Simulation summary

CoGe2Pd3Si2 (space group No. 6) / r²SCAN / mean density of states in a window of roughly ±0.2 eV centred on EF 0.280 states/eV per atom
beta′-AgZn / GGA-PBE / mean density of states in a window of roughly ±0.2 eV centred on EF 0.249 states/eV per atom / ⟨vF⟩ 14.00 10⁵ m/s
CK6O (space group No. 187) / PBE+D3 / mean density of states in a window of roughly ±0.2 eV centred on EF 0.527 states/eV per atom
Cu6ZnGe (space group P-6m2), +1.6% biaxial strain in the (0001) plane / GGA-PBEsol / mean density of states in a window of roughly ±0.2 eV centred on EF 0.320 states/eV per atom / strain-induced change in total energy 4.990 meV atom⁻¹ / ⟨σ∥⟩ (tension positive) 4.084 GPa
CoHfNi2Si4 (space group No. 6), at 5 gigapascals / GGA-PBEsol / mean density of states in a window of roughly ±0.2 eV centred on EF 0.442 states/eV per atom
CoCuNi2 (space group No. 216) / GGA-PBEsol / mean density of states in a window of roughly ±0.2 eV centred on EF 1.076 states/eV per atom / ⟨vF⟩ 1.883 10⁵ m/s / spin polarization around the Fermi energy -66.80 % / highest spin magnetic moment among all atomic sites 1.666 μB
GeSe2 (space group P-3m1) / vdW-DF-cx / mean density of states in a window of roughly ±0.2 eV centred on EF 0.283 states/eV per atom / ⟨vF⟩ 3.596 10⁵ m/s / shear modulus (VRH average) 20.05 GPa / modulus of elasticity (Hill average) 52.15 GPa / stiffness matrix element C11 113.1 GPa / stiffness matrix element C12 38.73 GPa [expt.: GeSe2 (amorphous): shear modulus 11 GPa, Young's modulus 27.5 GPa]
NbS4Sn, 2D slab / GGA-PBE / mean density of states in a window of roughly ±0.2 eV centred on EF 0.447 states/eV per atom
Pb3Hg2Te5 (space group C2/m) / revTPSS (remark: doubtful) / mean density of states in a window of roughly ±0.2 eV centred on EF 0.241 states/eV per atom
BaAlGe (space group P-6m2) / r²SCAN / mean density of states in a window of roughly ±0.2 eV centred on EF 0.468 states/eV per atom / ⟨vF⟩ 5.009 10⁵ m/s / shear modulus (VRH average) 37.73 GPa / modulus of elasticity (Hill average) 89.63 GPa / stiffness matrix element C11 111.5 GPa / stiffness matrix element C12 27.58 GPa
C2Hf2N3Ti3 (space group No. 44), under biaxial strain of +2% in the (001) plane, other dimensions fixed / LAK / mean density of states in a window of roughly ±0.2 eV centred on EF 0.334 states/eV per atom
Ge6Ta2W (space group No. 21), fixed V2WGe6 cell / r²SCAN / mean density of states in a window of roughly ±0.2 eV centred on EF 0.256 states/eV per atom
HfAlTaN3 (space group P3m1) / LDA / mean density of states in a window of roughly ±0.2 eV centred on EF 0.192 states/eV per atom
NiPtSi2 (space group No. 26), fixed PtPdSi2 cell / LDA (VWN) / mean density of states in a window of roughly ±0.2 eV centred on EF 0.314 states/eV per atom
BiO3Ru (space group No. 161) / r²SCAN / mean density of states in a window of roughly ±0.2 eV centred on EF 0.614 states/eV per atom
BiTe3 (space group R3m) / GGA-PBEsol / mean density of states in a window of roughly ±0.2 eV centred on EF 0.682 states/eV per atom / ⟨vF⟩ 7.307 10⁵ m/s
beta-brass (CuZn) (space group Pm-3m), -3.6% biaxial strain in the (110) plane, other dimensions held / vdW-DF-cx / mean density of states in a window of roughly ±0.2 eV centred on EF 0.228 states/eV per atom / ⟨vF⟩ 13.35 10⁵ m/s / strain-induced change in total energy 40.89 meV atom⁻¹ / ⟨σ∥⟩ (tension positive) -16.04 GPa
FeO2Zn (space group No. 99) / LDA (remark: doubtful) / mean density of states in a window of roughly ±0.2 eV centred on EF 0.528 states/eV per atom / ⟨vF⟩ 3.504 10⁵ m/s / spin polarization around the Fermi energy -61.76 % / highest spin magnetic moment among all atomic sites 2.285 μB
BInSb2 (space group No. 115), under biaxial strain of +2% in the (001) plane, other dimensions fixed / r²SCAN / mean density of states in a window of roughly ±0.2 eV centred on EF 0.073 states/eV per atom / strain-induced change in total energy 8.134 meV atom⁻¹ / ⟨σ∥⟩ (tension positive) 2.492 GPa
Ag2Cu3NiSn2 (space group Amm2), +2% biaxial strain in the (001) plane / LDA / mean density of states in a window of roughly ±0.2 eV centred on EF 0.406 states/eV per atom
HfWO4 (space group P4/mmm) / GGA-PBEsol / mean density of states in a window of roughly ±0.2 eV centred on EF 0.689 states/eV per atom
Au3Cu (space group Pm-3m), +0.5% biaxial strain in the (001) plane / PBEsol+D3(BJ) (remark: doubtful) / mean density of states in a window of roughly ±0.2 eV centred on EF 0.236 states/eV per atom
SrCaHfRuO6 (space group F-43m) / GGA-PBE / mean density of states in a window of roughly ±0.2 eV centred on EF 0.262 states/eV per atom / spin polarization around the Fermi energy -93.63 %
SiZr (space group No. 194), +0.8% equibiaxial strain in (0001) / r²SCAN (remark: doubtful: the k-mesh, or the interpolation on it, may be too coarse) / mean density of states in a window of roughly ±0.2 eV centred on EF 0.285 states/eV per atom / ⟨vF⟩ 5.037 10⁵ m/s
fluorite-type H2Sc (space group No. 225) / GGA-PBEsol / mean density of states in a window of roughly ±0.2 eV centred on EF 0.233 states/eV per atom / ⟨vF⟩ 5.661 10⁵ m/s / polarization-averaged intraband plasma energy 4.785 eV / direction-averaged ρλ 12.40 10⁻¹⁶ Ω m²
NiPtSi (space group No. 216), at 10 gigapascals / LDA / mean density of states in a window of roughly ±0.2 eV centred on EF 0.588 states/eV per atom / ⟨vF⟩ 6.827 10⁵ m/s
FeSb2Sc6 (space group No. 189), under biaxial strain of -3% in the (0001) plane, other dimensions fixed / r2SCAN+rVV10 / mean density of states in a window of roughly ±0.2 eV centred on EF 0.850 states/eV per atom
rutile NbO2 (space group P42/mnm) / r²SCAN / mean density of states in a window of roughly ±0.2 eV centred on EF 0.456 states/eV per atom
L12 Fe3Ni (space group Pm-3m) / revTPSS / mean density of states in a window of roughly ±0.2 eV centred on EF 1.265 states/eV per atom / spin polarization around the Fermi energy -5.67 % / highest spin magnetic moment among all atomic sites 2.113 μB
LaHfCoAu (space group Amm2) / PW91 / mean density of states in a window of roughly ±0.2 eV centred on EF 0.852 states/eV per atom / ⟨vF⟩ 3.388 10⁵ m/s
IrPt3Ge2Si2 (space group Pm), +1% biaxial strain in the (001) plane / rev-vdW-DF2 / mean density of states in a window of roughly ±0.2 eV centred on EF 0.283 states/eV per atom / strain-induced change in total energy 2.735 meV atom⁻¹ / ⟨σ∥⟩ (tension positive) 2.694 GPa
CN2Ta3 (space group No. 38) / LAK / mean density of states in a window of roughly ±0.2 eV centred on EF 0.207 states/eV per atom